| formula | symmetry | method | remark | E_mix (ref. Sr3LaIn4 and Ba3LaIn4, both P4/mmm) [meV atom⁻¹] |
|---|---|---|---|---|
| Ba5SrLa2In8 | I4/mmm | hybrid DFT (HSE06) | doubtful: the cell and its end members may not have kept one structure | -4.773 |